Calculated properties

Within RPBE//rev-vdW-DF2, the elementary step H2O* → OH* + H* over Ru(10-15) in the presence of 1.8 adsorbed PhEt molecules per nm² (1.69 nm² cell, PhEt: ethylbenzene) (remark: the clean surface's cell may differ in width) is found to have an E_TS(covered) − E_TS(clean), both relative to the gas phase of 0.12 eV.
A complex of substitutional nitrogen on the oxygen site and substitutional zirconium on the gallium site in beta-Ga2O3 (charge 0, on the O site with 4 Ga at 1.87 to 2.07 Å and the Ga site with 6 O at 1.94 to 2.07 Å, atom: Ga with 5 O at 1.93 to 2.25 Å and 1 N at 1.95 Å, 2.0 Å from the defect) was studied in HSE06 ΔSCF on r2SCAN geometries (remark: such values missed their lab check, which had only other elements), where its Ga 2p core-level shift relative to the same site in the perfect crystal equals -0.33 eV and its Ga 2p XPS chemical shift vs. the mean of all gallium sites in the defect-free crystal equals -0.37 eV.